formula  symmetry  case  functional  result
Hg6SeS5  No. 1  -  rVV10  highest zone-centre vibration of the computed cell 315.9 cm⁻¹; energy of mixing from HgSe and HgS in the P3221 structure 3.197 meV/atom
MgCN2  No. 166  under biaxial strain of +2% in the (0001) plane  evGW@r2SCAN  computed band gap 6.96 eV